DFT results

| Formula | Symmetry | System | Method | Surface energy γ [J/m²] |
|---|---|---|---|---|
| LaAg2Si2 | I4/mmm | (100) surface, 8.5 Å film | LDA | 1.57 |
| CoAuSn4 | P4/mmm | (101) surface, 11.1 Å film | r2SCAN+rVV10 | 0.69 |